DFT results

compound, system, method, remark, minimum bond length from adsorbed-species carbon to surface rhodium [Å], max. C-N bond length (adsorbate) [Å], carbon–carbon bond length in the adsorbate [Å], adsorbate C–H bond length [Å]
CNC(CH3)NC on the (111) surface of rhodium precovered with 9.9 oxygen atoms per nm², supercell area of 1.01 nm², rev-vdW-DF2, "the layer rearranges into a higher form than its reference, and a lower one may exist; the search may have missed a lower arrangement of the layer", 2.00, 1.34, 1.49, 1.10